Simulation summary

We ran harmonic transition-state theory on r²SCAN+rVV10//rev-vdW-DF2 on the reaction Ru(tmm)(CO)3* → Ru(CH2C(CH)CH2)(CO)3* + H* on Ru(10-15) precovered with 8.9 CO per nm² (1.69 nm² cell, tmm: trimethylenemethane) (remark: the same calculation in rev-vdW-DF2 missed its lab check on clean surfaces' barriers; may be too fast, as any rise to the separated fragments isn't counted) and found that its log10 of the reactive sticking coefficient at 300 °C, neglecting site blocking by the layer is 0.0.
We ran HSE06 ΔSCF on r²SCAN+rVV10 geometries on a Mo atom (bonded to 2 O and 2 Cl, and to 2 O of the surface) of intact adsorbed MoO2Cl2 on hydroxylated m-HfO2(-111) with 2.3 terminal OH, 2.3 bridging OH and 2.3 H2O per nm² (0.76 nm⁻² coverage) (remark: not checked against measurements; a bond of the surface opens; less sure, as electrons probably drifted into a level that the hole pulls down; less sure for a transition metal in a compound) and found that its Mo 3d5/2 CLS (reference: Mo bonded to 2 O and 2 Cl in MoO2Cl2 gas) is -1.89 eV.
We ran r²SCAN on HSE06 geometries on a pair made of the arsenic vacancy and substitutional magnesium on the gallium site in GaAs (gallium arsenide) (charge +1, spin 1/2, about C3v symmetry, nucleus: As with 4 Ga at 2.44 to 2.47 Å, 6.01 Å from the atom with the most spin, mean of 3 alike) (remark: this charge is never the stable one; not fully relaxed; rough, as it's sensitive to the k-mesh) and found that its C_Q(⁷⁵As) is 14.4 MHz.
When a missing O atom near the interface of SiO2 on a relaxed Si0.25Ge0.75(001) substrate (0.1 Å into the Si0.25Ge0.75 from interface 1, total charge 0, reaction: Si-Si + HF → Si-F + H-Si) is calculated with r²SCAN+rVV10 (remark: one path at one site in one model; an end point may not be fully relaxed; the path dips below its start; not checked against measurements), the relative energy of the initial state (zero: separated neutral site and HF gas molecule) is -0.34 eV.
When an In atom (neighbours O at 2.12, 2.14, 2.16, 2.19, 2.27 and 2.34 Å; nearest metal Zn at 2.89 Å; 4.63 Å from the defect) at an O vacancy with one H 3.0 Å away (charge 0; as H on metal; the missing O was bonded to 1 In, 1 Ga and 1 Zn; the metals nearest to the vacant site are Zn at 1.7 Å, In at 2.1 Å, Ga at 2.5 Å, Zn at 3.2 Å and Zn at 3.5 Å) in amorphous InGaZnO4 (cooled at 270 K/ps) is calculated with DFT-r2SCAN (remark: a learned potential made the glass; this form is never the stable one in HSE06), the spin-up minus spin-down s-electron count in the atomic PAW sphere is 0.002 electrons, the p-orbital spin population in the atom's PAW sphere is 0.000 electrons and the on-site d spin population (PAW sphere) is 0.000 electrons.
We ran PBEsol + non-self-consistent spin-orbit coupling on rescaled r²SCAN geometries on an isolated 0.21 nm thick (11-20) slab of Pd2Al3 intermetallic in P-3m1 (1 atom thick, at 300 K, current in the [0001] direction) (remark: not checked against measurements) and found that its ballistic conductance normalised to width is 3.25 G₀/nm, its ballistic electrical conductance divided by cross-section area is 1.20 ×10¹⁵ S/m², its ballistic conductance per unit area relative to bulk is 2.67 and its conductivity relative to bulk at the same constant relaxation time is 2.47.
We ran r²SCAN on r²SCAN+rVV10 geometries on Fe-doped 2H-MoS2 (P63/mmc) with 4.17% of Mo sites substituted (7.7×10²⁰ cm⁻³) (bulk, neutral dopants in a periodic supercell, pristine r2SCAN+rVV10 lattice constants, C2v site symmetry, SOC neglected) (remark: not checked against measurements; another form is close in energy, and other methods may prefer it) and found that its magnetic moment per dopant atom is 2 Bohr magnetons, its spin magnetic moment at the Fe site is 1.53 Bohr magnetons and its magnetic moment on the atoms neighboring Fe is -0.07 Bohr magnetons.
When a Ga atom (bonded to 4 O; 3.63 Å from the defect) at an O vacancy (charge +2; the missing O was bonded to 2 Ga and 1 Zn; nearest metals Ga at 2.1 Å, Zn at 2.6 Å, Zn at 3.0 Å, Ga at 3.3 Å and Zn at 3.4 Å) in non-crystalline Ga-Zn oxide of metal composition Ga:Zn = 1:5 is calculated with DFT-r2SCAN (remark: such values missed their lab check; a learned potential made the glass), the quadrupole interaction constant C_Q of the ⁷¹Ga nucleus is -14.8 MHz and the electric-field-gradient (EFG) asymmetry η is 0.75.
When tungsten-doped α-Ga2O3 (R-3c), 6.25% Ga-site substitution, 2.6×10²¹ cm⁻³ (periodically doped with neutral impurities, r2SCAN cell parameters from before doping, excluding SOC) is calculated with HSE06 on r²SCAN geometries (remark: not checked against measurements), the magnetic moment per dopant atom is 3 Bohr magnetons, the spin magnetic moment at the W site is 2.32 Bohr magnetons and the magnetic moment on the atoms neighboring W is 0.10 Bohr magnetons.
We ran DFT-PBEsol on Co substituting for Ti at the (131) twin boundary in C54 TiSi2 (1.37 solute atoms per nm², with a the shortest axis and c the longest) (remark: not checked against measurements) and found that its energy of segregation from the same kind of site in bulk TiSi2 to the most stable site (negative if bound) is -0.71 eV.
We ran DFT-HSE06 on near-interfacial O_i defect in an a-ZrO2/a-Al2O3 stack (a-ZrO2, 4.4 Å from interface 2, bonding 2 O + 1 Zr (charge +2) / 3 Zr (charge -2)) (remark: one site in one model; includes a wider rearrangement of the stack; the defect moves or rebonds away from this site; its depth differs with its charge; this method missed its lab check; includes rebonding) and found that its mass-weighted atomic displacement on charge capture or emission, ΔQ (0/-2) is 9.1 amu^½ Å.
When substitutional nickel on the lanthanum site in A-La2O3 (charge -1, spin 1, about C3v symmetry, nucleus: Ni with 4 O at 2.00 to 2.03 Å, part of the defect and with the most spin) is calculated with DD-PBE0 on HSE06 geometries (remark: not checked against measurements), the nuclear quadrupole coupling constant e²qQ/h of ⁶¹Ni is 17.4 MHz.
Experiment gives Co (Fm-3m) a mean surface energy of 2.282 J/m² (high temperature, near melting point). We ran r²SCAN+rVV10 on rescaled PBEsol geometries on the (20-23) surface of Co in P6_3/mmc (unreconstructed stepped surface, (10-11) terraces with closely spaced top two planes, PBEsol minimum-energy edge termination with 7-fold coordinated Co as its least coordinated atom) (remark: not checked against measurements; a single point with large forces left, so relaxing it would change the energy) and found that its E_surf is 2.94 J m⁻².
When the reaction O-AlBr2* + H2O → O-AlBr(OH)* + HBr (co-reactant's ligand exchange; following O-H* + AlBr3 → O-AlBr2* + HBr; the grafted Al is bonded to one O and one OH of the surface) on α-cristobalite SiO2(101) with 4.9 single silanols per nm² (1.63 nm² cell) is calculated with r²SCAN+rVV10 (remark: the saddle covers only part of the step; so low a frequency is only rough), the lower bound on the magnitude of the unstable-mode frequency at the transition state is 88 cm-1.
We ran rev-vdW-DF2 on an ordered monolayer of the thiol C11H24OS (R-SH → RS* + ½ H2, R = 11-hydroxyundecyl) on bare Rh(111) (4.6 molecules per nm², 2 per cell) (remark: this kind of calculation missed its lab check; such changes were mostly too negative) and found that its overlayer-induced change in work function ΔW is -2.34 eV.
We ran rev-vdW-DF2//r²SCAN+rVV10 on the reaction CH2* → CH* + H* (decomposition of an adsorbed fragment; the group's H moves to a surface Ge atom that is two bonds from its site) bridging the two atoms of one dimer (Ge and Ge) on otherwise adsorbate-free Ge(001)-(2×1) (periodic surface cell, 2.56 nm²) (remark: not checked against measurements; other bonds change too; the initial surface has a lower form; the surface rearranged as it relaxed) and found that its energy of the products relative to the reactants is 1.22 eV.
When Ni at the coincidence interface of Cu(111) with C-terminated 3C-SiC(-1-1-1) (substituting for Cu 0.9 Å from the interface plane, one solute atom per 0.72 nm², matched at 13:9 surface cells, rotated by 13.9°, SiC strained by -1.4% and -1.4%) is calculated with DFT-r2SCAN (remark: not checked against measurements; an idealized interface, with no sites tried inside the SiC), the impurity segregation energy with respect to the substitutional position in bulk Cu (negative = attractive) is 0.03 eV.
When a pair made of substitutional tantalum on the hafnium site and substitutional strontium on the hafnium site in ordered Hf0.5Zr0.5O2 in Pc (polar orthorhombic phase, Hf and Zr in alternate (001) planes, charge 0, spin 1/2, about C1 symmetry, nucleus: Zr with 7 O at 2.03 to 2.29 Å, 4.01 Å from the atom with the most spin) is calculated with r²SCAN on HSE06 geometries (remark: this charge is never the stable one; the isotropic part is numerically unsure by about 3 MHz; the isotropic part lacks core polarization; in a test radical the isotropic part was over 25% off the all-electron value), the ⁹¹Zr isotropic hyperfine coupling constant is -14.2 MHz.
We ran r²SCAN on r²SCAN+rVV10 geometries on the adsorbed product of the step WCl4* → WCl3* + Cl* (earlier: WCl5 dissociates at its bond to Cl) on pristine Ta(110) (0.81 nm⁻² coverage) (remark: the product may have lower forms) and found that its work function after adsorption is 4.00 eV.
We ran HISS on substitutional zinc on the silicon site in zinc-blende Si0.5Ge0.5 (atomically ordered alloy, net magnetization 2 μB/cell (q = 0), 1 μB/cell (q = -1)) (remark: the spin is unsure) and found that its mass-weighted structural difference ΔQ = (Σ m_i ΔR_i²)^½ between charge states 0 and -1 is 1.64 amu^½ Å and its largest atom displacement on changing charge state, 0/-1 is 0.09 Å.
We ran DFT-r2SCAN on substitutional rhodium on the tin site in cassiterite (SnO2) (lowest-energy structure taken separately for each charge) (remark: the supercell may bias an open shell's anisotropy; not checked against measurements) and found that its formation energy sensitivity to equibiaxial tensile strain in the (001) plane for the defect with charge 0, ∂E_form/∂ε is 85 meV/% and its formation energy change per unit tensile strain under [100] uniaxial stress, defect charge 0 is 17 meV/%.
We ran binary-encounter-Bethe (BEB) theory on G0W0 levels//ωB97X-D3(BJ) on gaseous RhF(OH) (name: fluoro(hydroxo)rhodium) (remark: not checked against measurements) and found that its maximum total ionisation cross section by electron impact is 9.08 Å² and its energy of the electron-impact ionisation cross-section maximum is 92 eV.
When interstitial H (1.0 Å outside the electrode's outer plane against the amorphous HfO2; nearest its centre are H at 0.0 Å, N at 1.0 Å and O at 2.2 Å) in a stack of HfO2/SiO2 (both amorphous) between (001)-oriented TiN electrodes with O added at an areal density of 1.7 nm⁻² is calculated with PBEsol on r²SCAN geometries (remark: atoms' shifts narrowly missed their lab check; one small model of the interface; the stack has a lower, rebuilt form), the defect-induced initial-state O 1s CLS of a single atom at 2.7 Å from the centre of the defect is 0.07 eV, the defect-induced N 1s core-level binding energy shift (initial-state approximation, mean of 2 atoms at 3.1 Å from the defect centre) is 0.00 eV, the defect-induced Hf 4f core-level binding energy shift (initial-state approximation, mean of 3 atoms at 3.1 Å from the defect centre) is 0.07 eV, the defect-induced initial-state Ti 2p CLS of a single atom at 3.1 Å from the centre of the defect is 0.20 eV and the defect-induced initial-state Hf 4f CLS of a single atom at 3.2 Å from the centre of the defect is 0.05 eV.
When gaseous SiH2(OiPr) (name: dihydrido(isopropoxo)silicon) is calculated with binary-encounter-Bethe (BEB) theory on G0W0 levels//ωB97X-D3(BJ) (remark: not checked against measurements), the k_ion (Maxwellian electrons, k_BT = 2 eV) is 4e-16 m³/s, the k_ion (Maxwellian electrons, k_BT = 3 eV) is 3e-15 m³/s, the k_ion (Maxwellian electrons, k_BT = 5 eV) is 1.9e-14 m³/s and the k_ion (Maxwellian electrons, k_BT = 10 eV) is 9.9e-14 m³/s.